First-principles data

Q: What does HSE06-D3//r²SCAN+rVV10 give for AlMe2Cl adsorbed on hydroxylated monoclinic HfO2(001), with 7.6 bridging OH per nm² (adsorbed without dissociation, 0.95/nm²) (remark: not checked against measurements; counts from the monomer, though the vapour can be largely dimers)?
A: The adsorption energy (negative if bound) is -2.40 eV.

Task: estimate the HSE06 on r²SCAN geometries result for an O atom (bonded to 1 In and 3 Zn; 3.38 Å from the defect) at an O vacancy holding one H (charge +1; as H on metal; the missing O was bonded to 3 In; nearest metals In at 1.9 Å, In at 2.1 Å, In at 2.1 Å, Zn at 3.2 Å and Zn at 3.4 Å) in amorphous InGaZnO4 of low density (4.75 g/cm³) (remark: such values missed their lab check; a learned potential made the glass).
Answer: quadrupole coupling C_Q of ¹⁷O -1.13 MHz

Task: estimate the rev-vdW-DF2 result for the band of the Si-O stretch of OH bonded to Si (mixed with the motion of the slab's own bonds; bend of OH bonded to Si; one mode per cell) at the reacting site after the step O-H* + O-SiCl3* → (O)2SiCl2* + HCl (earlier: SiCl4 binds at O-H and loses Cl as HCl) on amorphous SiO$_{2}$ surface carrying 4.1 × 10¹⁴ OH/cm² (supercell cross-section 1.5 nm²) (remark: not checked against measurements; one small patch, and a learned potential made the glass; the product may have lower forms).
Answer: infrared intensity (per cell, field normal to the surface) 12 km/mol

Q: What does rev-vdW-DF2 give for CCHCHCHCHCC adsorbed on Ru(10-15)?
A: The net Bader charge on the adsorbate is -1.34 e, the work function change on adsorption (one adsorbate per 1.35 nm²) is -0.36 eV and the highest harmonic wavenumber of the adsorbate is 3079 cm-1.

Q: What does transition-state theory on ωB97M-V//r²SCAN+rVV10 give for the reaction Si-H* + SiH4 → Si-SiH3* + H2 on Si(110), with one H on each top Si atom (1.25 nm² cell, gas at 10 Pa) (remark: r2SCAN+rVV10 missed its lab check on sticking probabilities; a lower path may exist)?
A: The log10 of the net rate per site in s⁻¹, ignoring competing reactions (150 °C) is -30.3, the log10 of the net rate per site in s⁻¹, ignoring competing reactions (250 °C) is -24.0, the log10 of the net rate per site in s⁻¹, ignoring competing reactions (350 °C) is -19.7 and the log10 of the net rate per site in s⁻¹, ignoring competing reactions (450 °C) is -16.5.